Computed values

HSE predicts that CsClO4 [I4_1/amd] has a calculated smallest direct band-gap energy E_g,dir of 7.61 eV, a ρ_calc of 3.30 g/cc and an energy relative to competing phases of 58 meV per atom. In experiments on CsClO4 (H0_2, Pnma), the density is 3.327 g/cm³.

HSE predicts that BaSi6N8 [Imm2] has a calculated smallest direct band-gap energy E_g,dir of 4.94 eV.

HSE gives TlScTe2 [R-3m] a calculated smallest direct band-gap energy E_g,dir of 1.09 eV.

GGA-PBEsol predicts that TlPbO3N [C2/m] has a calculated smallest direct band-gap energy E_g,dir of 1.91 eV.